First-principles data

Q: What does r²SCAN+rVV10 give for the (110) surface of Bi2O3 (space group Fd-3m)?
A: The E<sub>surf</sub> is 0.32 J m-2.

Task: estimate the r²SCAN result for CaRh<sub>3</sub>Ge<sub>2</sub>(121) (space group Imma).
Answer: E<sub>surf</sub> 1.57 J m-2

Task: estimate the HSE06, as a correction to r²SCAN result for H-type lanthanum pyrosilicate(001) (space group P-1) (against: SiC).
Answer: ionisation energy calculated with HSE06 7.51 eV and E<sub>vac</sub> − E<sub>C</sub> (HSE06) 0.93 eV

Task: estimate the r²SCAN result for Fe<sub>2</sub>NiAl<sub>3</sub> (space group Pmmm).
Answer: magnetic moment 0.00 μB per atom

Q: What does r²SCAN give for InGaN2 (space group P-4m2)?
A: The mass density is 6.60 g/cm3, the energy above the lowest-energy combination of other phases is 62 meV atom⁻¹ and the energy of cohesion is 4.02 eV atom⁻¹.

Q: What does r²SCAN give for KTiO<sub>2</sub> (space group R-3m)?
A: The mean atomic volume is 12.6 A^3/atom.

Task: estimate the r²SCAN result for gamma-NaV<sub>2</sub>O<sub>5</sub>.
Answer: mass density 3.26 g/cm3, energy above the lowest-energy combination of other phases -15 meV atom⁻¹ and energy of cohesion 5.65 eV atom⁻¹
Experiment gives NaV2O5 (α', Pmn21) a density of 3.42 g/cm³ (directly measured density).

Task: estimate the r²SCAN result for CeYN<sub>2</sub> (space group R-3m).
Answer: shear modulus G 99 GPa and modulus of elasticity 242 GPa

Q: What does a learned potential (on structures that it relaxed and DFT didn't) give for MoO(AsO<sub>4</sub>) (space group P4/n) (ion: H, by: interstitial, directions: 3)?
A: The 3D migration barrier of interstitial H (machine-learning potential) is 0.13 eV.

Q: What does r²SCAN give for anhydrous carnotite (KUVO<sub>6</sub>)?
A: The ε<sub>elec</sub> from r2SCAN is 3.73.

Task: estimate the r²SCAN result for SnSiO<sub>3</sub> (space group R-3).
Answer: magnetic moment 0.00 μB per atom

Task: estimate the r²SCAN result for BaCa<sub>4</sub>Si<sub>2</sub>N<sub>6</sub> (space group C2/c).
Answer: mass density 3.69 g/cm3, energy above the lowest-energy combination of other phases 37 meV atom⁻¹ and energy of cohesion 5.00 eV atom⁻¹

Q: What does r²SCAN give for Ta<sub>2</sub>Re(110) (space group I4/mmm)?
A: The E<sub>surf</sub> is 3.22 J m-2.

Task: estimate the r²SCAN+rVV10 result for ordered Mg<sub>0.25</sub>Cd<sub>0.75</sub>Te (space group P-43m).
Answer: mean atomic volume 34.3 A^3/atom

Q: What does r²SCAN give for LaOs<sub>2</sub>GeSi (space group I4mm)?
A: The ΔE<sub>f</sub> is -0.62 eV atom⁻¹.

Task: estimate the r²SCAN+rVV10 result for Ge<sub>3</sub>TeSe<sub>2</sub> (space group P3m1).
Answer: mean atomic volume 24.3 A^3/atom